First-principles data

* Y$_{7}$Ge [No. 12]: r2SCAN largest atomic moment 0.34 μB, magnetisation 0.00 T, size of the spin polarisation at Fermi level 0.00 %, lead of parallel spins over the best other order -15 meV per magnetic atom
* Ba2BiCoO5 [P21/c]: r2SCAN+U largest atomic moment 2.72 μB, magnetisation 0.00 T, lead of parallel spins over the best other order -6 meV per magnetic atom
* Nb$_{4}$O$_{5}$ [No. 137]: r2SCAN largest atomic moment 0.17 μB, magnetisation 0.00 T, lead of parallel spins over the best other order -13 meV per magnetic atom
* Cu$_{2}$TiO$_{3}$(SeO$_{3}$) [No. 2]: r2SCAN+rVV10 largest atomic moment 0.67 μB, magnetisation 0.00 T, lead of parallel spins over the best other order -3 meV per magnetic atom
* Fe$_{3}$O$_{4}$ [No. 76]: r2SCAN+U largest atomic moment 3.92 μB, magnetisation 0.62 T, lead of parallel spins over the best other order -201 meV per magnetic atom; vs experiment: Fe3O4 (Fd-3m): ordered moment = 3.6 μB (single crystal, for Fe, 298 K, B (octahedral) site, possibly 1.2% Ti, room temperature uncertain); Fe3O4 (spinel, Fd-3m): saturation magnetisation = 0.6 T (298 K)
* FeZnGa [No. 12]: r2SCAN largest atomic moment 2.65 μB, magnetisation 0.00 T, size of the spin polarisation at Fermi level 0.00 %, lead of parallel spins over the best other order -86.6 meV per magnetic atom
* Ba6Ni3O10 [Imm2]: r2SCAN (remark: the magnetic order is undecided) largest atomic moment 1.15 μB, magnetisation 0.09 T, size of the spin polarisation at Fermi level 82 %, lead of parallel spins over the best other order 0.4 meV per magnetic atom
* YCoMnO$_{5}$ [No. 15]: r2SCAN+U largest atomic moment 2.57 μB, magnetisation 0.00 T, lead of parallel spins over the best other order -7 meV per magnetic atom